First-principles data

1. bixbyite diindium trioxide in #206, complex formed by a vacancy on the In sublattice and F substituting for O, charge -1, spin 1/2, on the In site with 6 O at a mean 2.19 Å, about C1 symmetry, nucleus: In with 6 O at 2.05 to 2.28 Å, 2.28 Å from the atom with the most spin: HSE06 (remark: this charge is never the stable one; the sign means little, as η is near 1) NQCC of ¹¹⁵In -203 MHz, quadrupolar asymmetry parameter η_Q 0.98
2. pair of neutral Te and Ba atoms in vacuum, lowest-lying state found, measured from the free-atom dissociation limit: scalar-relativistic Hartree-Fock (remark: not checked against measurements) interatomic potential at 1.4 Å 83.83 eV, interatomic potential at 1.5 Å 60.08 eV, interatomic potential at 1.6 Å 43.19 eV, interatomic potential at 1.8 Å 22.14 eV, interatomic potential at 2 Å 10.84 eV, interatomic potential at 2.2 Å 4.395 eV